Calculated properties

crystal & system & method & remark & intrinsic-atomic-orbital (IAO) charge of N (ground state) [e] \\
\hline
atomistic model 2 of a layer of SiO₂ on top of Si₃N₄ & N atom (bonded to 2 Si at 1.66 to 1.68 Å with an angle of 88°; 0.0 Å from the defect's centre; 1.3 Å into the amorphous Si3N4 from the interface) at an N dangling bond (backed by two Si) (charge -1; 1.3 Å into the amorphous Si3N4 from the interface) in a stack & HSE06 & one small model of the interface & -1.16 \\
amorphous InGaZnO₄ with an amorphous Al₂O₃ overlayer & added N atom (bonded to 1 Al at 1.78 Å, 1 Ga at 1.89 Å and 1 In at 2.12 Å; 0.1 Å into the amorphous InGaZnO4 from the interface) at an O vacancy with added N (charge -1; 0.1 Å into the amorphous InGaZnO4 from the interface) in a stack & HSE06 & one small model of the interface; includes a wider rearrangement of the stack & -1.05 \\